DFT results

Task: estimate the HSE06 result for Si on Ga's site next to a vacancy of Ga in zinc-blende GaAs in F-43m (charge -1, spin 1/2, about C1 symmetry, nucleus: As with 3 Ga at 2.42 to 2.46 Å, 3.6 Å from the atom with the most spin) (remark: the isotropic part lacks core polarization; in a test radical the isotropic part was over 25% off the all-electron value).
Answer: smallest-magnitude principal value of the ⁷⁵As hyperfine tensor 169 MHz, intermediate-magnitude principal value of the ⁷⁵As hyperfine tensor 171 MHz and arsenic-75 hyperfine tensor eigenvalue with the largest absolute value 263 MHz